First-principles data

Task: estimate the HSE result for interstitial H near the Si₃N₄/GaN interfaces on both polar faces (2.7 Å into the amorphous Si3N4 from interface 1, the Ga face, (0001), of GaN against Si3N4, bonded to 1 N at charge +2, bonded to 1 Si at charge -1) (remark: one site in one model; shallow levels aren't counted; the defect moves or rebonds away from this site; its depth differs with its charge).
Answer: stable charge with the Fermi level at the VBM of GaN 1 e and stable charge with the Fermi level at the CBM of GaN -1 e

Q: What does TASK give for near-interfacial oxygen vacancy in the Al₂SiO₅/GaN(0001) system (1.5 Å into the amorphous Al2SiO5 from interface 2, the N face, (000-1), of GaN against Al2SiO5, at a site bonded to 2 Al + 1 Si) (remark: one site in one model; shallow levels aren't counted; the defect moves or rebonds away from this site; its rebonding leaves an atom further out short of a bond; a lower structure may be missing)?
A: The stable charge with the Fermi level at the VBM of GaN is 2 e and the stable charge with the Fermi level at the CBM of GaN is 0.00 e.

Task: estimate the HISS result for an N vacancy plus Cl close to the interface between SiO₂ and a polar face of GaN (1.3 Å into the GaN from interface 1, the Ga face, (0001), of GaN against SiO2) (remark: one site in one model; shallow levels aren't counted).
Answer: stable charge with the Fermi level at the VBM of GaN 2 e and stable charge with the Fermi level at the CBM of GaN 0.00 e

Q: What does HSE give for F on N's site with added H near the interface of Al2O3 on GaN(0001) (4.7 Å into the GaN from interface 1, the Ga face, (0001), of GaN against Al2O3) (remark: one site in one model; shallow levels aren't counted; its depth differs with its charge)?
A: The stable charge with the Fermi level at the VBM of GaN is 3 e and the stable charge with the Fermi level at the CBM of GaN is 1 e.

Q: What does TASK give for an N-vacancy defect near the interface of pseudomorphically strained Al₀.₅Ga₀.₅N on GaN(0001) (3.6 Å into the GaN from interface 2, the N face, (000-1), of GaN against Al0.5Ga0.5N, at a site bonded to 4 Ga) (remark: one site in one model; shallow levels aren't counted)?
A: The stable charge with the Fermi level at the VBM of GaN is 1 e and the stable charge with the Fermi level at the CBM of GaN is -1 e.